{"compound": "Ir2NiSi2", "space_group": "P-3m1, trigonal", "system": "cell parameters taken from RuIr2Si2", "method": "r2SCAN meta-GGA", "bulk modulus K [GPa]": 184}
{"compound": "CuCl2 (copper(II) chloride)", "space_group": "P2_1/c, monoclinic", "method": "r²SCAN+rVV10", "bulk modulus K [GPa]": 25}
{"compound": "Ru2SiGe", "space_group": "P3m1", "method": "PET-OMAD-S (machine-learned potential)", "bulk modulus K [GPa]": 235}
{"compound": "In2MgGeN4", "space_group": "I-42m, tetragonal", "method": "PET-OMat-S (machine-learned potential)", "bulk modulus K [GPa]": 129}
{"compound": "CeNiSi", "space_group": "P63/mmc", "method": "DFT (PBEsol)", "bulk modulus K [GPa]": 113}
{"compound": "La4Ir3Zn", "space_group": "Pmm2", "method": "PET-OMat-S (machine-learned potential)", "bulk modulus K [GPa]": 74}
{"compound": "Ga3InLa4O12", "space_group": "P-1, triclinic", "method": "DFT (PBEsol)", "bulk modulus K [GPa]": 165}
{"compound": "Y2Ru3Au", "space_group": "R-3m", "method": "PET-OMat-S (machine-learned potential)", "bulk modulus K [GPa]": 152}
{"compound": "Al4NPAs2", "space_group": "P-4m2, tetragonal", "method": "GFN1-xTB (tight binding)", "bulk modulus K [GPa]": 69}
{"compound": "AlWZr2", "space_group": "P4/mmm, tetragonal", "system": "cell parameters taken from Ti2WAl", "method": "optPBE-vdW", "bulk modulus K [GPa]": 233}
{"compound": "MgIn2S4 (magnesium indium sulfide)", "space_group": "R-3m, rhombohedral", "method": "r²SCAN+D3(BJ)", "bulk modulus K [GPa]": 39}
{"compound": "Li2CsI3", "space_group": "P-4m2, tetragonal", "method": "r2SCAN meta-GGA", "bulk modulus K [GPa]": 14}
{"compound": "MnPt4Zn", "space_group": "P4/mmm", "method": "HSE06 hybrid DFT", "remark": "not the ground state", "bulk modulus K [GPa]": 205}
{"compound": "Pb2ZrTiO6", "space_group": "Fm-3m", "method": "MACE-MPA-0+D3(BJ) (machine-learned potential)", "bulk modulus K [GPa]": 172, "measured": "PbZr0.5Ti0.5O3 (alloy): bulk modulus 76 GPa (ceramic, sample possibly porous)"}
{"compound": "Ag2Zn5V", "space_group": "I4/mmm, tetragonal", "method": "DFT (PBEsol)", "bulk modulus K [GPa]": 118}
{"compound": "VNbTa2C3", "space_group": "Cm, monoclinic", "method": "PET-OMat-S (machine-learned potential)", "bulk modulus K [GPa]": 233}
{"compound": "ZnIrBa2O6", "space_group": "Fm-3m, cubic", "method": "MACE-MPA-0 (machine-learned potential)", "bulk modulus K [GPa]": 114}
{"compound": "CoPtMo", "space_group": "Cmmm, orthorhombic", "method": "SevenNet-l3i5 (machine-learned potential)", "bulk modulus K [GPa]": 230}
{"compound": "Ti4NbN5", "space_group": "I4/mmm, tetragonal", "method": "SevenNet-0 (machine-learned potential)", "bulk modulus K [GPa]": 294}
{"compound": "CsNa2AsSe4", "space_group": "I-42m", "method": "DFT (PBEsol)", "bulk modulus K [GPa]": 19}
{"compound": "In2Zr6N", "space_group": "P4/mmm, tetragonal", "method": "PET-OMat-S (machine-learned potential)", "bulk modulus K [GPa]": 113}
{"compound": "AlFeLa2O6", "space_group": "P4/mmm, tetragonal", "method": "DFT (PBEsol)", "remark": "doubtful", "bulk modulus K [GPa]": 209}
{"compound": "NbCoNi2Al4", "space_group": "P4/mmm", "method": "PET-OMat-S (machine-learned potential)", "bulk modulus K [GPa]": 147}
{"compound": "La5BaSe8", "space_group": "I-4, tetragonal", "method": "DFT (PBEsol)", "bulk modulus K [GPa]": 67}